Calculated properties

Formula  Space group  Case  Method  Remark  Result  measured
orthorhombic zinc silicon nitride  -  -  PBE0  -  calculated VBM–CBM gap 5.7 eV  -
hexagonal WCrN₂  P-6m2  -  r²SCAN+rVV10  -  magnetization M 0.4 μ_B/atom  -
trigonal Ge₄SnC₃  P3m1  -  PBE  -  formation energy from the elements 0.7 eV per atom  -
tetragonal AlCuNiCo  I-4m2  -  SevenNet-l3i5 (machine-learned potential)  -  K0 196 GPa  -
tau-MnAl  P4/mmm  -  r²SCAN  doubtful: it includes the strain energy of another functional's geometry  formation energy from the elements -0.3 eV per atom  MnAl (phase not stated): formation enthalpy = -43.4 kJ/mol
trigonal TiZrHfN₃  P3m1  -  LAK  -  D(E) averaged from about 0.2 eV below to about 0.2 eV above EF 0.347 states/eV per atom  -
Sr4VFe8O17  C2  -  PBE+U  -  V/N 13 A^3/atom  -
monoclinic CrWO₆  Pm  -  PBE+D3(BJ)  -  electron band mass 1.73 m₀  -
rhombohedral Zn₃MgO₄  R3m  -  PBE  -  V/N 12 A^3/atom  -
rhombohedral ZrCe  R-3m  (0001) in-plane biaxial strain of +1%  PBE  -  calculated VBM–CBM gap 0.0 eV  -
orthorhombic InSbS₄  Cmmm  -  PBEsol  -  largest S–ligand distance in the first coordination shell 2.714 Å  -
Os2Si3  Pbcn  +1.5% biaxial strain in the (001) plane  PET-MAD-S 1.6 (machine-learned potential)  -  E_strained − E_unstrained 7.654 meV/atom; mean biaxial stress (tension positive) 5.745 GPa  -
hexagonal RuMoN₂  P6₃/mmc  -  PET-OMat-S (machine-learned potential)  -  Hill-averaged shear modulus GH 114.2 GPa; E_Hill 302.3 GPa; c11 469.2 GPa; c12 216.2 GPa; c13 157.6 GPa; c33 562.1 GPa  -
rhombohedral AlAg  R-3m  -  LAK  doubtful  average Fermi velocity 10.04 10⁵ m/s  -
rhombohedral CrIn₆O₁₂  R-3  -  PBEsol  -  calculated lowest direct bandgap 1.007 eV  -
trigonal ReTaS₂Se₂  P3m1  -  PBE+D3(BJ)  -  V/N 19 A^3/atom  -
cubic Al₃Mn  Pm-3m  -  r²SCAN  doubtful  lowest Γ-point phonon frequency excluding acoustic modes (imaginary reported as negative) 211.9 cm^-1  -
MnFeCo3Ni3  P-4m2  -  SevenNet-0 (machine-learned potential)  -  c44 69.58 GPa; ν_VRH 0.331; longitudinal acoustic velocity (polycrystalline average) 4.645 km s⁻¹; polycrystalline shear wave velocity 2.334 km s⁻¹; elastic-constant Debye temperature TD 350.9 K  -
trigonal Ga₄TeSe₃  P3m1  -1.5% uniaxial strain parallel to [1-100]  PBE+D3(BJ)  -  average transverse strain 0.363 %  -
monoclinic BiBr (bismuth monobromide)  C2/m  at the lattice parameters of BiI  PET-OMAD-S+D3(BJ) (machine-learned potential)  without LO-TO splitting  highest optical phonon frequency at Γ 143 cm^-1  -
tetragonal KRbBrI  P4/mmm  -  PET-OMAD-S (machine-learned potential)  -  Hill-averaged shear modulus GH 6.07 GPa; E_Hill 15.58 GPa; c11 20.30 GPa; c12 12.78 GPa; c13 3.27 GPa; c33 28.32 GPa  -
orthorhombic NbZrC₂  Pmmn  -  r²SCAN  -  formation energy from the elements -0.9 eV per atom  -
monoclinic Zn₂CdSTe₂  Cm  -  PBEsol  -  K0 53 GPa  -
monoclinic NiCo₃Fe  Cm  -  PBEsol  -  minimum first-shell coordination distance d_min of Co 2.438 Å; largest Co–ligand distance in the first coordination shell 2.485 Å  -